Crystal & Case & Method & Minimum O–Te interatomic distance in charge state 0 [Å] & Minimum O–Cd interatomic distance in charge state -2 [Å] \\
\hline
cadmium telluride (CdTe) & interstitial O & DD-RSH-CAM & 1.88 & 2.22 \\